When a neutral vacancy on the Ti sublattice (11-fold site) in Ti6AuAs2 [P31m, no. 157] (supercell size: 27 atoms) is calculated with r2SCAN+SOC (remark: doubtful: a label or description may not fit the structure that was computed), the N(E) within ~0.4 eV of EF is 0.839 states/eV per atom.

When a neutral Se-on-Sn antisite (site 2 of 2) in Sn2GeSe3 [P3m1] (24-atom cell, from the pure elements) is calculated with DFT (r2SCAN) (remark: doubtful: it includes the strain energy of another functional's geometry), the defect formation energy is 1.69 eV.

When neutral Sb on the Br site in Ca3SbBr3 [Pm-3m, no. 221] (28-atom host supercell, chemical potentials taken from the elemental phases) is calculated with PBEsol+D3(BJ)-ATM (remark: doubtful: it includes the strain energy of another functional's geometry), the defect formation energy is 4.47 eV.

We ran rigid-ion Morse (force field) on SnGeO4(001) [Pmmm, no. 47] (t_film = 9.8 Å) and found that its surface energy is 1.92 J/m².

When CsKS [P4/nmm, no. 129] is calculated with r2SCAN+D3(BJ), the average electron effective mass is 0.32 m_0.

When the (100) surface of SrMg2Ag4 [I4/mmm] (14.3 Å film) is calculated with DFT (PBEsol), the surface energy is 1.04 J/m².

When CaYRh2(110) [P4/mmm, no. 123] (t_film = 7.1 Å) is calculated with DFT (r2SCAN), the mean nearest-neighbour distance is 2.856 Å, the film thickness (nucleus to nucleus) is 5.103 Å and the smallest interatomic separation is 2.731 Å.

We ran DFT (PBEsol) on TiAuCuIn(110) [F-43m, no. 216] (t_film = 9.0 Å) and found that its surface energy is 1.30 J/m².

When Sc5N4 [R-3m, no. 166] is calculated with LAK, the N(E) within ~0.4 eV of EF is 0.350 states/eV per atom.

We ran HISS on Hf4Ni7PdSn4 [P-43m, no. 215] and found that its volume is 15.3 Å³ per atom.

When Ti12CO3N2 [Cmm2, no. 35] is calculated with DFT (PBEsol), the N(E) within ~0.4 eV of EF is 0.544 states/eV per atom and the highest zone-center phonon frequency of the computed cell is 688.8 1/cm.

When Hf2Ni2Ga [P4/mbm, no. 127] is calculated with DFT (PBEsol), the volume is 15.4 Å³ per atom.